Simulation summary

Compound & Space group & Case & Method & Remark & γ$_{surf}$ [J/m2] \\
\hline
RuCoCuAl & F$\bar{4}$3m & (110) slab, thickness t = 6.1 Å & DFT (PBEsol) & doubtful: the cell's symmetry or starting geometry may have kept it from a lower structure & 2.3 \\
AuGaSe$_2$ & Pna2$_1$ & (100) slab, thickness t = 10.1 Å & DFT-LDA & doubtful: it includes the strain energy of another functional's geometry & 0.3 \\
Ba$_2$InO$_4$ & I4/mmm & (001) slab, thickness t = 19.8 Å & BLYP & doubtful: it includes the strain energy of another functional's geometry & 0.4 \\
Cd3Hg2SeTe4 & Imm2 & (100) surface, 6.8 Å film & vdW-DF3-opt2 & doubtful: it includes the strain energy of another functional's geometry & 0.3 \\
WPd$_2$ & Immm & (100) slab, thickness t = 5.5 Å & PET-OMat-S (machine-learned potential) & - & 2.1 \\
Y$_4$SnC$_2$Bi & P$\bar{6}$m2 & (11$\bar{2}$0) slab, thickness t = 7.2 Å & DFT (PBEsol) & - & 1.2 \\
YPtGa$_4$ & Cmcm & (110) slab, thickness t = 8.1 Å & PET-MAD-S 1.6 (machine-learned potential) & - & 1.2 \\
Mn2ZrWO8 & Cmmm & (010) surface, 10.5 Å film & r2SCAN meta-GGA & not the ground state & 0.4 \\
Ti$_3$TaC$_2$N$_2$ & R$\bar{3}$m & (11$\bar{2}$0) slab, thickness t = 7.6 Å & r2SCAN meta-GGA & - & 3.3 \\
SrMgLaIn & F$\bar{4}$3m & (110) slab, thickness t = 8.4 Å & HSE06 hybrid DFT & doubtful: it includes the strain energy of another functional's geometry & 0.7 \\
Pd5Ni7 & C2/m & (100) surface, 5.8 Å film & r2SCAN meta-GGA & - & 1.7 \\
MgLaAu₂Zn₂(101̄0) & P3̄m1, trigonal & d_slab = 15.5 Å & DFT (PBEsol) & - & 1.3 \\
TaTi$_2$O$_6$ & P4$_2$/mnm & (001) slab, thickness t = 17.9 Å & r2SCAN meta-GGA & - & 1.3 \\
Nb$_3$Si$_2$ & P4/mbm & (100) slab, thickness t = 13.4 Å & DFT (PBEsol) & - & 2.7 \\
Ag$_2$InBS$_4$ & I$\bar{4}$ & (100) slab, thickness t = 11.1 Å & SevenNet-l3i5 (machine-learned potential) & - & 0.5 \\
Rb$_3$AuI$_2$ & I4/mmm & (100) slab, thickness t = 10.2 Å & r2SCAN+D4 & - & 0.2 \\